* 2H-WSSe [P63mc, no. 186], sheet, layer number N = 1: r2SCAN+D3(BJ) cleavage energy 0.48 J/m²
* SnSTe [P3m1], sheet, 1 layer: vdW-DF-cx cleavage energy 0.42 J/m²
* tetragonal yttrium oxyiodide [P4/nmm, no. 129], sheet, layer number N = 1: LDA cleavage energy 0.18 J/m²
* rhombohedral MgGeSi2O6 [R3, no. 146], sheet, layer number N = 1: LDA cleavage energy 0.24 J/m²
* orthorhombic lead bromide [Pnma, no. 62], sheet, 2L: rev-vdW-DF2 cleavage energy 0.16 J/m²
* rhombohedral ordered In0.5Ga0.5S [R3m, no. 160], sheet, 3L: PBE+D3(BJ) cleavage energy 0.31 J/m²
* rhombohedral MoSeTe [R3m, no. 160], sheet, layer number N = 1: SevenNet-0+D3(BJ) (machine-learned potential) cleavage energy 0.55 J/m²
* monoclinic ordered Sb2Se0.5S0.5Te2 [Pm, no. 6], sheet, layer number N = 1: LDA cleavage energy 0.27 J/m²
* monoclinic ordered W0.5Mo0.5Se1.75Te0.25 [Pm, no. 6], sheet, layer number N = 1: MACE-MPA-0+D3(BJ) (machine-learned potential) cleavage energy 0.49 J/m²
* hexagonal niobium diselenide [P63/mmc, no. 194], sheet, 2L: LDA cleavage energy 0.36 J/m²
* trigonal ordered GaTe0.5Se0.5 [P3m1, no. 156], sheet, layer number N = 1: PBE+D3(BJ) cleavage energy 0.31 J/m²
* trigonal ordered GaSe0.5S0.5 [P-3m1, no. 164], sheet, 2L: PBE+D3(BJ) cleavage energy 0.29 J/m²
* Sn2BiSb3Te8 [Pm], sheet, 2 layers: LDA cleavage energy 0.26 J/m²
* tetragonal SnPbO2 [P4mm, no. 99], sheet, 3L: rev-vdW-DF2 cleavage energy 0.66 J/m²
* InSb3SeTe5 [Pm], sheet, 2 layers: SevenNet-0+D3(BJ) (machine-learned potential) cleavage energy 0.42 J/m²
* BN [P-6m2], sheet, 4 layers: LDA cleavage energy 0.19 J/m²
* delta-gallium selenide, sheet, 2L: MACE-MPA-0+D3(BJ) (machine-learned potential) cleavage energy 0.34 J/m²
* monoclinic indium monoselenide, sheet, layer number N = 1: MACE-MPA-0+D3(BJ) (machine-learned potential) cleavage energy 0.48 J/m²
* FeCl2 [R-3m], sheet, 1 layer: rev-vdW-DF2 cleavage energy 0.24 J/m²
* orthorhombic MoNbSe4 [Pmmn, no. 59], sheet, layer number N = 1: PBE+D3(BJ) cleavage energy 0.61 J/m²
* BAs [P-6m2], sheet, 3 layers: rev-vdW-DF2 cleavage energy 0.31 J/m²
* monoclinic ordered BiSbS1.5Te1.5 [Cm, no. 8], sheet, 2L: PBE+D3(BJ) cleavage energy 0.40 J/m²
* 2H-cadmium iodide [P-3m1, no. 164], sheet, 2L: PET-OMAD-S+D3(BJ) (machine-learned potential) cleavage energy 0.37 J/m²
* hexagonal hafnium disulfide [P63mc, no. 186], sheet, 4L: PBE+D3(BJ) cleavage energy 0.39 J/m²